{"compound": "bare RuAl (110) substrate", "system": "surface Al atom (bonded to 6 Ru and 3 Al, and to Cl of the adsorbate; level with the adsorbate-free surface's top heavy atom) beside reacted HCl (split into Cl (on Al and Ru) and H (on Ru)), at a coverage of 1.00/nm²", "method": "RPBE ΔSCF on r²SCAN+rVV10 geometries", "remark": "its lab check passed, but had no case like this; other products may be lower", "Al 2p3/2 core-level shift with respect to the substrate line [eV]": 0.64}